Calculated properties

LiH3O2 (C2/m), neutral H vacancy (site 1 of 2), 48-atom cell by r²SCAN+D4 → net spin moment of the cell 1 μB, largest spin moment on one atom 0.319 μB
zircon-type ScVO4 (I41/amd), Ga substituting for V, 1 in 8 by vdW-DF → net spin moment of the cell 2 μB, largest spin moment on one atom 0.338 μB
Ca2F11Ni2O (P1, triclinic), close pair by r²SCAN → net spin moment of the cell 2 μB, largest spin moment on one atom 0.855 μB, interaction energy of the pair (negative for attraction) -0.003 eV
21R-silicon carbide, Mn-for-Si substitution (site 1 of 7), 14.3% Mn by r²SCAN+rVV10 → net spin moment of the cell 2.951 μB, largest spin moment on one atom 2.749 μB
fluorite plutonium dioxide, F-for-O substitution, 1 in 16 by GGA-PBEsol → net spin moment of the cell 33 μB, largest spin moment on one atom 3.782 μB
ReSSe (I-4m2, tetragonal), Br-for-S substitution, 1 in 8 by LDA+SOC (remark: doubtful: the moment doesn't fit the electron count, so bands are partly filled on this k-mesh) → net spin moment of the cell 0.782 μB, largest spin moment on one atom 0.182 μB, largest orbital moment on one atom, in size 0.037 μB
trirutile O6Ta2V, Mn-for-vanadium substitution, 1 in 4 by r²SCAN+rVV10 (remark: not the ground state) → net spin moment of the cell 14 μB, largest spin moment on one atom 4.285 μB
Cl6K2Pu (C2/m, monoclinic), F-for-Cl substitution (2-fold site), 1 in 24 by HSE → net spin moment of the cell 16 μB, largest spin moment on one atom 4.250 μB
calcium metagermanate wollastonite (P-1, triclinic), Cu-for-Ge substitution (site 2 of 3), 1 in 6 by r²SCAN+rVV10 → net spin moment of the cell 3 μB, largest spin moment on one atom 1.087 μB
Br2CaH (P-1, triclinic), Te-for-Br substitution (site 2 of 2), 1 in 16 by GGA-PBEsol (remark: doubtful: the cell isn't fully relaxed) → net spin moment of the cell 1 μB, largest spin moment on one atom 0.587 μB
RbCrSe2 (R-3m), neutral Li interstitial, 28-atom cell by GGA-PBEsol → net spin moment of the cell 22 μB, largest spin moment on one atom 3.099 μB
zinc bromide (I-42d, tetragonal), Ga-for-Zn substitution, 1 in 10 by TASK → net spin moment of the cell 1 μB, largest spin moment on one atom 0.358 μB
barium peroxide (Cmce, orthorhombic), F-for-O substitution (site 1 of 2), 1 in 16 by r²SCAN → net spin moment of the cell 1 μB, largest spin moment on one atom 0.305 μB
Be3CdZn3S7 (R3m), neutral Li interstitial, 42-atom cell by GGA-PBEsol (remark: doubtful) → net spin moment of the cell 0.245 μB, largest spin moment on one atom 0.015 μB
BrI5PbTh (Cc, monoclinic), Ta-for-Th substitution, 1 in 4 by r²SCAN → net spin moment of the cell 1 μB, largest spin moment on one atom 0.570 μB
Cl8I3Sb (P-1, triclinic), Se-for-I substitution (next to 2 I), 11.1% Se by r²SCAN+D3(BJ) → net spin moment of the cell 1 μB, largest spin moment on one atom 0.205 μB
beta-indium monoselenide, Ti-for-In substitution, 1 in 16 by rev-vdW-DF2 (remark: doubtful: the moment doesn't fit the electron count, so bands are partly filled on this k-mesh) → net spin moment of the cell 0.786 μB, largest spin moment on one atom 0.563 μB
NbS4Tl3 (I-43m, cubic), Hg-for-Tl substitution, 8.33% Hg by GGA-PBEsol → net spin moment of the cell 1 μB, largest spin moment on one atom 0.281 μB
S3Se2TeZn6 (Cm, monoclinic), Sb-for-S substitution (site 2 of 3), 1 in 9 by r²SCAN → net spin moment of the cell 0.942 μB, largest spin moment on one atom 0.232 μB
HfN2Zn (I-42d, tetragonal), C-for-N substitution, 1 in 16 by PBEsol+SOC → net spin moment of the cell 0.979 μB, largest spin moment on one atom 0.264 μB, largest orbital moment on one atom, in size 0.031 μB
InGaN2 (R3m), C substituting for N (next to 1 Ga and 3 In), 1 in 14 by LDA (remark: doubtful: the moment doesn't fit the electron count, so bands are partly filled on this k-mesh) → net spin moment of the cell 0.764 μB, largest spin moment on one atom 0.151 μB
Lu2MnSe4 (I41/amd, tetragonal), Ca-for-Lu substitution, 1 in 8 by GGA-PBEsol → net spin moment of the cell 19 μB, largest spin moment on one atom 4.155 μB
HfNb3O6 (R-3, rhombohedral), Y-for-Hf substitution, 1 in 4 by HSE (remark: doubtful) → net spin moment of the cell 1 μB
Br4KRb2Tl (P2/m, monoclinic), neutral vacancy on the Rb sublattice (site 1 of 2), 32-atom cell by WC → net spin moment of the cell 0.996 μB, largest spin moment on one atom 0.130 μB
Al3CoHf2 (P63/mmc, hexagonal), neutral vacancy on the Hf sublattice, 36-atom cell by GGA-PBEsol (remark: doubtful) → net spin moment of the cell 3.904 μB
SrHfV2O8 (P-1), neutral V vacancy, 36-atom cell by r²SCAN → net spin moment of the cell 1 μB, largest spin moment on one atom 0.328 μB
BiRbSn (P63mc, hexagonal), Al-for-Sn substitution, 1 in 8 by HSE → net spin moment of the cell 1 μB, largest spin moment on one atom 0.094 μB
uranium oxyselenide (P4/nmm, tetragonal), neutral vacancy on the Se sublattice, 24-atom cell by r²SCAN → net spin moment of the cell 18 μB, largest spin moment on one atom 2.250 μB
CaBi2ZrO6 (R3), Cd substituting for Bi (site 2 of 2), 1 in 8 by GGA-PBEsol → net spin moment of the cell 1 μB, largest spin moment on one atom 0.076 μB
cadmium cyanamide (R-3m, rhombohedral), Pt-for-Cd substitution, 1 in 16 by vdW-DF → net spin moment of the cell 2 μB, largest spin moment on one atom 1.117 μB
Rb2CuBr3 (Pnma), neutral Cu interstitial, 48-atom cell by r²SCAN → net spin moment of the cell 1 μB, largest spin moment on one atom 0.237 μB
NO2SrTa (Pm, monoclinic), neutral vacancy on the Ta sublattice (next to 3 N and 3 O), 30-atom cell by r²SCAN → net spin moment of the cell 0.999 μB, largest spin moment on one atom 0.315 μB